First-principles data

GaN (hexagonal, P63mc) with 2.78% Sb occupancy on the N site (1.2×10²¹ cm⁻³), periodic array of neutral dopants, at the undoped r2SCAN lattice, no spin-orbit coupling by HSE06 on r2SCAN geometries (remark: not checked against measurements) → shift of the valence band edge on doping (aligned at the host's cores) -0.158 eV, spectral weight kept by the valence band edge 78 %, share of the valence band edge on Sb 1.6 %, shift of the conduction band edge on doping (aligned at the host's cores) 0.034 eV, spectral weight kept by the conduction band edge 92 %, share of the conduction band edge on Sb 1.0 %
gas-phase proton-transfer reaction In(CH₃)₃ + PH₃ → In(CH₃)₂(PH₂) + CH₄ by CCSD(T)//ωB97X-D3(BJ) → reaction enthalpy at 298 K -76.1 kJ/mol
bimolecular gas-phase addition step BCl₃ + OsO₄ → OsO₃(BCl₂O)Cl by r2SCAN-D4//ωB97X-D3(BJ) (remark: not checked against measurements; DFT didn't confirm the whole path) → transition-state enthalpy at 298 K (relative to the separated reactants, singlet path, step 1 of 2) 22.5 kJ/mol
PtAl2 [Fm-3m], Ta migration by the vacancy mechanism, on Al's site, paired with a vacancy of Al by r²SCAN (remark: this method missed its lab check) → activation energy of diffusion at a fixed vacancy concentration 1.32 eV
β-Ga₂O₃, (C_O + Sn_Ga) complex, charge 0, spin 1/2, on the Ga site with 6 O at a mean 2.00 Å and the O site with 3 Ga at a mean 1.87 Å, about Cs symmetry, nucleus: Ga with 6 O at 1.95 to 2.11 Å, 3.36 Å from the atom with the most spin by r2SCAN on HSE06 geometries (remark: this charge is never the stable one; the isotropic part lacks core polarization; in a test radical the isotropic part was over 25% off the all-electron value) → isotropic ⁶⁹Ga hyperfine coupling a -7.67 MHz, axial ⁶⁹Ga hyperfine coupling b (A∥ = a + 2b) 0.33 MHz
amorphous In-Zn oxide (In:Zn = 1:2), Zn atom (bonded to 4 O; 2.46 Å from the defect) at an O vacancy holding two H (charge +2; as one H on metal and a hydroxyl; the missing O was bonded to 2 In and 1 Zn; nearest metals Zn at 1.9 Å, In at 2.0 Å, In at 2.0 Å, In at 3.2 Å and Zn at 3.9 Å) by r²SCAN (remark: not checked against measurements; a learned potential made the glass; without the cell's charged background, about 0.2 eV higher per unit of positive charge; with the core hole its sign may differ) → initial-state Zn 1s binding-energy shift (relative to its element's mean in the defect-free film) 0.09 eV, initial-state Zn 1s binding-energy shift (relative to the same atom without the defect) 0.30 eV
a-SiO₂ with free OH (reconstructed) + 0.7 HF nm⁻², recoil ejection of SiF(OH) from the surface, kick along the outward normal to the group SiF(OH) as a whole, which has 2 Si-O bonds to the surface and whose Si lies 1.39 Å below the highest atom, 1.45 nm² cell at 0 K by RPBE on r2SCAN geometries (remark: not checked against measurements; a learned potential made the glass) → frozen-atom removal energy (to take neutral SiF(OH) far away with every atom frozen) 9.84 eV
VN [P-6m2], Be migration by the vacancy mechanism, on N's site, paired with a vacancy of N by r²SCAN (remark: not checked against measurements; a structure wasn't relaxed in its final electronic state) → solute-vacancy binding energy (positive if they attract) 1.31 eV
tetragonal TiTaN₂ [I4₁/amd], Crᵢ migration, an ordered alloy by r²SCAN (remark: not checked against measurements) → migration barrier (along [100]) 0.98 eV, migration barrier (in all three dimensions) 1.03 eV, solution energy at the highest saddle (against bulk Cr) 7.11 eV
amorphous HfO2 between TaN(001) electrodes with 4.8 more O per nm², N atom (bonded to 5 Ta at 2.18 to 2.29 Å; 3.2 Å from the defect's centre; in the electrode's outer plane) at N on O's site (2.1 Å into the amorphous HfO2 from the electrode's outer plane) in a stack by r2SCAN ΔSCF (remark: atoms' shifts narrowly missed their lab check; one small model of the interface; the stack has a lower, rebuilt form; includes a wider rearrangement of the stack) → core-level N 1s binding-energy shift (relative to the same atom without the defect) 0.46 eV
WSi2 [I4/mmm], interstitial H, under 1 bar of H2, if no compound forms by r2SCAN+rVV10 on rescaled r2SCAN geometries (remark: not checked against measurements) → log10 of the solubility in H atoms per host atom (100 °C) -23.1, log10 of the solubility in H atoms per host atom (400 °C) -14.4, log10 of the solubility in H atoms per host atom (800 °C) -10.3
4H-SiC [P63mc], P on C's site next to interstitial O, 4H polytype, charge 0, spin 1/2, on the quasi-cubic site of C, about C1 symmetry, nucleus: O with 1 P at 1.56 Å and 1 Si at 1.62 Å, part of the defect, 1.62 Å from the atom with the most spin by DD-PBE0 on HSE06 geometries (remark: this charge is never the stable one; probably depends on the cell's size; sensitive to the k-mesh) → isotropic ¹⁷O hyperfine coupling a -47.3 MHz, axial ¹⁷O hyperfine coupling b (A∥ = a + 2b) -1.03 MHz, quadrupole coupling eQVzz/h of ¹⁷O -5.30 MHz, net spin on the atom (in its Voronoi cell) 0.017 electrons
hydroxylated monoclinic ZrO2(001), with 7.5 bridging OH per nm², after replacing 5.6 OH per nm² by Br, removal of one surface atom as ZrBr4(g), 1.07 nm² cell by RPBE//r2SCAN+rVV10 (remark: not checked against measurements; an upper bound) → removal energy (at the easiest site found, with any ligands taken from the surface) 0.30 eV
extra O atom at an interstitial site near the amorphous ZrO₂/amorphous Al₂O₃ interface, 0.9 Å into the amorphous Al2O3 from interface 1, bonded to 2 Al + 1 Zr at charge +2, bonded to 3 Al at charge -2 by HISS (remark: one site in one model; a metastable level in HSE06; not converged with the cell's size; its depth differs with its charge; the same calculation in HSE06 missed its lab check) → transition level above valence band of amorphous ZrO2 (-1/-2) 1.57 eV
amorphous In-Ga-Zn-O (In:Ga:Zn = 1:2:1), metal with a share of the trapped electrons at an O vacancy holding one H (charge -1; with two electrons trapped on metals) by r2SCAN ΔSCF (remark: not checked against measurements; a learned potential made the glass; some sites may ionize in a larger cell; most sites are probably less stable than at charge +1) → scatter (1σ) of the core-level Zn 2p binding-energy shift (over 7 sites where that is Zn) 0.21 eV
Zn(OH)(H₂O)₂-SeH + H₂O₂ reaction in water (Zn–Se bond oxidation, cluster model of ZnSe), 3 further explicit waters, etchant at 1 mol/L, multistep oxidation by PBE0-D3(BJ)/SMD//B3LYP-D4 (remark: this method missed its lab check; the change with temperature is unreliable; the metal has fewer neighbors than in many solids, so may react far more easily than its film; the metal may hold too few waters; ωB97M-V's barriers on metals are below measured ones) → log10 of the Eyring rate per bond in s⁻¹ (80 °C, 1 mol/L of etchant) -2.4